Simulation summary

ZrSrN₂ (R3̄m, #166)
functional: hybrid DFT (HSE06)
energy of formation: -1.4 eV/atom

NaBC (P63/mmc)
functional: r²SCAN+rVV10
net moment: 0.0 μB/atom

Mo₃HfO₈ (P6₃mc, #186), compare: mixture
functional: DFT (LDA)
volume in LDA: 11.64 Å³ per atom
formation energy in LDA: -2.572 eV per atom

SnSr₃S₄ (Pm3̄m, #221)
functional: DFT (r2SCAN)
volume: 27 Å³/atom